Q: What does PBEsol on r2SCAN geometries give for Pd impurity in Ti in P6_3/mmc (remark: the same calculation in r2SCAN missed its lab check; this route is in doubt)?
A: The activation energy for interstitial diffusion at equilibrium, referenced to the most stable site is 2.46 eV.

Task: estimate the RPBE on r2SCAN geometries result for In impurity in RhSi in Pnma (Δμi ≤ 0 and vacancy E_f ≥ 0 as the only bounds on the rich limits, no limits from other compounds) (remark: not checked against measurements).
Answer: Rh-rich equilibrium activation enthalpy of interstitial diffusion, with its most stable site as the zero of energy 5.18 eV and Si-rich equilibrium activation enthalpy of interstitial diffusion, with its most stable site as the zero of energy 4.13 eV

Task: estimate the DFT-r2SCAN result for Ta impurity in V2N in P-31m (Δμi ≤ 0 and vacancy E_f ≥ 0 as the only bounds on the rich limits, no limits from other compounds) (remark: not checked against measurements; this route is in doubt).
Answer: V-rich equilibrium activation enthalpy of interstitial diffusion, with its most stable site as the zero of energy 6.99 eV and N-rich equilibrium activation enthalpy of interstitial diffusion, with its most stable site as the zero of energy 8.63 eV

Task: estimate the DFT-r2SCAN result for dissolved Be in TiN in Fm-3m (rich limits set by the pure elements or spontaneous vacancies, ignoring other compounds) (remark: not checked against measurements).
Answer: Ti-rich equilibrium activation enthalpy of interstitial diffusion, with its most stable site as the zero of energy 4.23 eV and N-rich equilibrium activation enthalpy of interstitial diffusion, with its most stable site as the zero of energy 6.44 eV

Task: estimate the DFT-r2SCAN result for Ta impurity in Pd2Si in P-62m (Δμi ≤ 0 and vacancy E_f ≥ 0 as the only bounds on the rich limits, no limits from other compounds) (remark: not checked against measurements).
Answer: Pd-rich equilibrium activation enthalpy of interstitial diffusion, with its most stable site as the zero of energy 4.07 eV and Si-rich equilibrium activation enthalpy of interstitial diffusion, with its most stable site as the zero of energy 3.68 eV

Task: estimate the RPBE on r2SCAN geometries result for Ge impurity in W2C in P-31m (Δμi ≤ 0 and vacancy E_f ≥ 0 as the only bounds on the rich limits, no limits from other compounds) (remark: not checked against measurements).
Answer: W-rich equilibrium activation enthalpy of interstitial diffusion, with its most stable site as the zero of energy 3.16 eV and C-rich equilibrium activation enthalpy of interstitial diffusion, with its most stable site as the zero of energy 3.21 eV

Q: What does PBEsol on r2SCAN geometries give for Ge impurity in ZrN in Fm-3m (Δμi ≤ 0 and vacancy E_f ≥ 0 as the only bounds on the rich limits, no limits from other compounds) (remark: not checked against measurements)?
A: The Zr-rich equilibrium activation enthalpy of interstitial diffusion, with its most stable site as the zero of energy is 8.66 eV and the N-rich equilibrium activation enthalpy of interstitial diffusion, with its most stable site as the zero of energy is 9.40 eV.

Task: estimate the PBEsol on r2SCAN geometries result for Na impurity in VN in P-6m2 (Δμi ≤ 0 and vacancy E_f ≥ 0 as the only bounds on the rich limits, no limits from other compounds) (remark: not checked against measurements; a structure wasn't relaxed in its final electronic state; this route is in doubt).
Answer: V-rich equilibrium activation enthalpy of interstitial diffusion, with its most stable site as the zero of energy 6.66 eV and N-rich equilibrium activation enthalpy of interstitial diffusion, with its most stable site as the zero of energy 9.42 eV

Task: estimate the RPBE on r2SCAN geometries result for dissolved In in Ni2Si in Pnma (rich limits set by the pure elements or spontaneous vacancies, ignoring other compounds) (remark: not checked against measurements).
Answer: Ni-rich equilibrium activation enthalpy of interstitial diffusion, with its most stable site as the zero of energy 6.02 eV and Si-rich equilibrium activation enthalpy of interstitial diffusion, with its most stable site as the zero of energy 4.47 eV

Q: What does DFT-r2SCAN give for Zn impurity in TiSi2 in Cmcm (Δμi ≤ 0 and vacancy E_f ≥ 0 as the only bounds on the rich limits, no limits from other compounds) (remark: not checked against measurements)?
A: The Ti-rich equilibrium activation enthalpy of interstitial diffusion, with its most stable site as the zero of energy is 5.85 eV and the Si-rich equilibrium activation enthalpy of interstitial diffusion, with its most stable site as the zero of energy is 5.15 eV.

Q: What does DFT-r2SCAN give for Pd impurity in RuSi in Pm-3m (Δμi ≤ 0 and vacancy E_f ≥ 0 as the only bounds on the rich limits, no limits from other compounds) (remark: not checked against measurements)?
A: The Ru-rich equilibrium activation enthalpy of interstitial diffusion, with its most stable site as the zero of energy is 7.34 eV and the Si-rich equilibrium activation enthalpy of interstitial diffusion, with its most stable site as the zero of energy is 7.61 eV.

Q: What does RPBE on r2SCAN geometries give for dissolved Be in W in Pm-3n (remark: the same calculation in r2SCAN missed its lab check)?
A: The activation energy for interstitial diffusion at equilibrium, referenced to the most stable site is 2.79 eV.

Task: estimate the optB86b-vdW on r2SCAN geometries result for Fe impurity in MoSi2 in I4/mmm (Δμi ≤ 0 and vacancy E_f ≥ 0 as the only bounds on the rich limits, no limits from other compounds) (remark: not checked against measurements; may not be converged with the cell's size; this route is in doubt).
Answer: Mo-rich equilibrium activation enthalpy of interstitial diffusion, with its most stable site as the zero of energy 4.39 eV and Si-rich equilibrium activation enthalpy of interstitial diffusion, with its most stable site as the zero of energy 5.73 eV

Q: What does optB86b-vdW on r2SCAN geometries give for dissolved Ta in ZrC in Fm-3m (rich limits set by the pure elements or spontaneous vacancies, ignoring other compounds) (remark: not checked against measurements)?
A: The Zr-rich equilibrium activation enthalpy of interstitial diffusion, with its most stable site as the zero of energy is 10.72 eV and the C-rich equilibrium activation enthalpy of interstitial diffusion, with its most stable site as the zero of energy is 11.91 eV.

Q: What does DFT-r2SCAN give for dissolved Sb in Mo3Si in Pm-3n (rich limits set by the pure elements or spontaneous vacancies, ignoring other compounds) (remark: not checked against measurements)?
A: The Mo-rich equilibrium activation enthalpy of interstitial diffusion, with its most stable site as the zero of energy is 10.34 eV and the Si-rich equilibrium activation enthalpy of interstitial diffusion, with its most stable site as the zero of energy is 9.02 eV.

Task: estimate the DFT-r2SCAN result for Ni impurity in TaN in P-62m (Δμi ≤ 0 and vacancy E_f ≥ 0 as the only bounds on the rich limits, no limits from other compounds) (remark: not checked against measurements; may not be converged with the cell's size; this route is in doubt).
Answer: Ta-rich equilibrium activation enthalpy of interstitial diffusion, with its most stable site as the zero of energy 4.36 eV and N-rich equilibrium activation enthalpy of interstitial diffusion, with its most stable site as the zero of energy 7.06 eV